First-principles data

According to r2SCAN + Boltzmann transport, L12 Ni3Si(111) with a flat, clean surface (1×1 surface unit cell) (remark: this method missed its lab check on pure metals) has a diffusivity of surface scattering, 1 - p (0 if perfectly specular) of 0.633, a (ρ − ρ_bulk)·d per surface of a thick film of 31.91 μΩ cm nm, a diffuse scattering fraction 1 - p before relaxation (0 for specular scattering) of 0.636 and an excess resistivity × film thickness per surface, thick-film limit, assuming completely diffuse surface scattering of 50.37 μΩ cm nm.
According to LAK + Boltzmann transport, C49 TiSi₂(110)-Si surface, clean and flat (cleaved so that the top layer lies 0.50 Å above the next layer, (Ti), 1×1 cell) (remark: the same calculation in r2SCAN missed its lab check on pure metals; a lower electronic state was found but not used) has a diffusivity of surface scattering, 1 - p (0 if perfectly specular) of 0.915, a direction-averaged (ρ − ρ_bulk)·d per surface of a thick film of 52.79 μΩ cm nm, a resistivity size-effect coefficient per surface, Δρ × t, thick-film limit, transport along [001] of 25.08 μΩ cm nm, a resistivity size-effect coefficient per surface, Δρ × t, thick-film limit, transport along [11̄0] of 80.49 μΩ cm nm, a diffuse scattering fraction 1 - p before relaxation (0 for specular scattering) of 0.911 and an excess resistivity × film thickness per surface, thick-film limit, assuming completely diffuse surface scattering of 57.72 μΩ cm nm.
At the LAK + Boltzmann transport level, MnP-type RhSi(010) roughened by a half-monolayer strip of its own atoms between two straight steps (step spacing ≈ 12.8 Å, surface cell area 142 Å²) (remark: the same calculation in r2SCAN missed its lab check on pure metals) shows a diffusivity of surface scattering, 1 - p (0 if perfectly specular) of 0.857, a direction-averaged (ρ − ρ_bulk)·d per surface of a thick film of 173.74 μΩ cm nm, a thick-film resistivity increase times thickness per surface for current along [100], parallel to the steps of 299.05 μΩ cm nm and a thick-film resistivity increase times thickness per surface for current along [001], perpendicular to the steps of 48.77 μΩ cm nm.
According to LAK + Boltzmann transport, H/Ir(100) (fcc) with one H adatom per cell (slab cell with in-plane area A = 118 Å^2) (remark: the same calculation in r2SCAN missed its lab check) has a diffusivity of surface scattering, 1 - p (0 if perfectly specular) of 0.316, a (ρ − ρ_bulk)·d per surface of a thick film of 2.37 μΩ cm nm, a σd (diffuse scattering, per defect) of 5.9 Å² and a resistivity-thickness product increment from surface defects, per unit areal density (1 nm⁻²), referenced to the clean surface of 0.44 μΩ cm nm.
At the r2SCAN + Boltzmann transport level, fluorite-structured AuAl₂(110) with one hydrogen adatom in each surface cell (slab cell with in-plane area A = 153 Å^2) (remark: this method missed its lab check on pure metals; the bare face reconstructs in this cell) shows a diffusivity of surface scattering, 1 - p (0 if perfectly specular) of 0.391, a direction-averaged (ρ − ρ_bulk)·d per surface of a thick film of 6.94 μΩ cm nm, a resistivity size-effect coefficient per surface, Δρ × t, thick-film limit, transport along [11̄0] of 5.31 μΩ cm nm, a resistivity size-effect coefficient per surface, Δρ × t, thick-film limit, transport along [001] of 8.52 μΩ cm nm, a σd (diffuse scattering, per defect) of 16.3 Å² and a resistivity-thickness product increment from surface defects, per unit areal density (1 nm⁻²), referenced to the clean surface of 2.90 μΩ cm nm.
According to r2SCAN + Boltzmann transport, Pnma Rh2Si(010) under a thin melt-quenched TiN layer (layer coverage 45 nm⁻², mean over 2 configurations, surface supercell area 80 Å²) (remark: this method missed its lab check on pure metals; a learned potential made the layer; so thin a layer can crystallize, which makes the result depend on the cell; a wider cell would probably scatter more) has a diffusivity of surface scattering, 1 - p (0 if perfectly specular) of 0.674, a direction-averaged (ρ − ρ_bulk)·d per surface of a thick film of 15.85 μΩ cm nm, a resistivity size-effect coefficient per surface, Δρ × t, thick-film limit, transport along [100] of 21.14 μΩ cm nm and a resistivity size-effect coefficient per surface, Δρ × t, thick-film limit, transport along [001] of 10.55 μΩ cm nm.
According to LAK + Boltzmann transport, O/Rh(111) (fcc) with one O adatom per cell (slab cell with in-plane area A = 100 Å^2) (remark: the same calculation in r2SCAN missed its lab check) has a diffusivity of surface scattering, 1 - p (0 if perfectly specular) of 0.803, a (ρ − ρ_bulk)·d per surface of a thick film of 4.15 μΩ cm nm, a σd (diffuse scattering, per defect) of 14.8 Å² and a resistivity-thickness product increment from surface defects, per unit areal density (1 nm⁻²), referenced to the clean surface of 0.77 μΩ cm nm.
According to PBEsol + Boltzmann transport, Al-terminated D023 Al3Zr(101) with a flat, clean surface (cut with its top layer 0.49 Å above the next (Al) layer, termination variant 2, primitive surface cell) (remark: the same calculation in r2SCAN missed its lab check on pure metals) has a diffusivity of surface scattering, 1 - p (0 if perfectly specular) of 0.556, a direction-averaged (ρ − ρ_bulk)·d per surface of a thick film of 27.32 μΩ cm nm, a resistivity size-effect coefficient per surface, Δρ × t, thick-film limit, transport along [010] of 7.33 μΩ cm nm, a resistivity size-effect coefficient per surface, Δρ × t, thick-film limit, transport along [101̄] of 47.33 μΩ cm nm, a diffuse scattering fraction 1 - p before relaxation (0 for specular scattering) of 0.521 and an excess resistivity × film thickness per surface, thick-film limit, assuming completely diffuse surface scattering of 49.10 μΩ cm nm.